DFT results

[HSE06 hybrid DFT] B2 C1 V5 (space group I4/mcm), neutral carbon-on-boron antisite defect (C(B)), pure-element reservoirs, 32-atom supercell (remark: doubtful: it includes the strain energy of another functional's geometry): formation energy = 0.16 eV
[DFT (PBEsol)] Mg2ZrSnO6 (space group R3), neutral Mg vacancy (site 2 of 2), 40-atom cell, from the pure elements: formation energy = 8.72 eV
[PET-OMat-S (machine-learned potential)] Al2 In1 N6 Sc3 (space group Pmmm), neutral scandium-on-indium antisite defect (Sc(In)), pure-element reservoirs, 48-atom supercell: formation energy = -4.74 eV
[DFT-LDA] CaY2SnN (space group P4/mmm), neutral Y-on-Ca antisite, 30-atom cell, from the pure elements (remark: doubtful: it includes the strain energy of another functional's geometry): formation energy = -0.15 eV